Simulation summary

When a sheet of SbNbSe4 in P2/m (3 layers) is calculated with LDA, the D(E) averaged from about 0.2 eV below to about 0.2 eV above E<sub>F</sub> is 0.194 states/eV per atom. We ran GGA-PBE on a N-for-C substitution in tetragonal C1 Ge1 Sn2 in P-4m2 (25% N) and found that its D(E) averaged from about 0.4 eV below to about 0.4 eV above E<sub>F</sub> is 0.238 states/eV per atom. We ran GGA-PBE on tetragonal Al4 Co1 Fe2 Ni1 in P4/mmm and found that its V/N is 12 Å³ per atom. When a 2D sheet of hexagonal Mo1 S1 Se1 in P6<sub>3</sub>mc (1 layer) is calculated with HSE06@PBE (remark: doubtful), the ionisation energy is 5.4 eV. We ran MACE-MPA-0 (machine-learned potential) on a C-for-N substitution (next to 1 Ga and 3 In) in trigonal ordered In<sub>0.5</sub>Ga<sub>0.5</sub>N in P3m1 (under +0.75% of biaxial strain in the (0001) plane (on the ordered crystal's own axes), 1 in 18) and found that its substitution energy E<sub>sub</sub> is 2.2 eV. We ran SevenNet-0 (machine-learned potential) on Al2Ga4P3As3 in Cm and found that its bulk modulus K is 71 GPa. We ran GGA-PBEsol on tetragonal Al3 Co1 Ti2 in P4mm and found that its length of lattice vector a is 2.896 Å, its cell length c is 10.34 Å, its ρ is 4.512 g/cm³, its avg. NN distance r<sub>NN</sub> is 2.603 Å and its minimum atomic pair distance r<sub>min</sub> is 2.406 Å. When a neutral single vacancy in diamond cubic Si (32-atom cell, from the pure elements) is calculated with PET-OMat-S (machine-learned potential), the formation energy E<sub>f</sub> is 3.7 eV. Experimentally, Si (Fd-3m) has a vacancy formation energy of 3.6 eV (error 0.2 eV). When monoclinic Br3 Cl3 Cs1 Pd1 Rb1 in C2 is calculated with GGA-PBEsol, the E<sub>form</sub> is -1.2 eV per atom. When the (0001) surface of C40 NbSi2 in P6422 (4.4 Å film) is calculated with LDA, the workfunction is 4.6 eV. When NbSi2 (P6222) is measured, the work function is 4.19 eV (298 K). We ran GGA-PBEsol on a (110)-oriented surface of 3C-SiC (7.7 Å film, hydrogen-capped) and found that its z<sub>max</sub> − z<sub>min</sub> of the non-H nuclei in the slab is 6.149 Å and its d<sub>min</sub> (non-H atoms only) is 1.871 Å. When a neutral Si monovacancy (next to 4 Si) in tetragonal C1 Si3 in P-4m2 (32-atom cell) is calculated with GGA-PBEsol, the mean outward NN displacement Δr around the defect is -0.247 Å and the maximum host-atom displacement is 0.435 Å. We ran GGA-PBE on trigonal Al1 Ga1 In1 N3 in P3m1 (remark: doubtful) and found that its reciprocal of the direction-averaged inverse hole effective mass is 0.367 mₑ. We ran r²SCAN on LaNiSi2 in Cmcm and found that its D(E) averaged from about 0.2 eV below to about 0.2 eV above E<sub>F</sub> is 0.405 states/eV per atom. When rhombohedral ordered LiTa<sub>0.5</sub>Nb<sub>0.5</sub>O<sub>3</sub> in R3 is calculated with GGA-PBEsol (remark: doubtful: it includes the strain energy of another functional's geometry), the ΔH<sub>mix</sub> relative to LiNbO<sub>3</sub> (R3c) and LiTaO<sub>3</sub> (R3c) is 1.567 meV per atom. We ran GGA-PBE on hexagonal C1 Nb1 in P6<sub>3</sub>/mmc and found that its D(E) averaged from about 0.4 eV below to about 0.4 eV above E<sub>F</sub> is 0.484 states/eV per atom. We ran GGA-PBEsol on trigonal Fe1 Mn1 Ni1 in P3m1 and found that its D(E) averaged from about 0.4 eV below to about 0.4 eV above E<sub>F</sub> is 1.394 states/eV per atom. We ran HSE on triclinic F12 Mn1 Sb2 in P-1 and found that its net spin moment is 0.3 μB/atom. When a neutral N monovacancy (next to 3 Ge) in rhombohedral ordered Ge<sub>1.5</sub>Si<sub>1.5</sub>N<sub>4</sub> in R3 (28-atom cell) is calculated with vdW-DF-cx, the total spin moment per cell is 0.932 μB and the highest spin moment of any atom is 0.114 μB. We ran PBE+D3(BJ) on a 2D sheet of orthorhombic Sb2 Te3 in Pnma (1 layer) and found that its E<sub>form</sub> is 0.1 eV per atom. We ran GGA-PBE on a (11-20)-oriented surface of trigonal Al1 As3 Ga1 In1 in P3m1 (4.2 Å film) and found that its ionisation energy is 5.3 eV. We ran r2SCAN+D3(BJ) on Nb2O5 in Pmmn and found that its E<sub>form</sub> is -2.9 eV per atom. As measured, Nb2O5 (phase not stated) has a formation enthalpy of -1905 kJ/mol (298 K). We ran PET-MAD-S 1.6 (machine-learned potential) on a (100)-oriented surface of tetragonal Zn1 Zr2 in I4/mmm (6.6 Å film) and found that its surface formation energy is 1.9 J/m2. We ran PET-OMAD-S (machine-learned potential) on SnSi4Ge5 in Imm2 and found that its V/N is 22 Å³ per atom.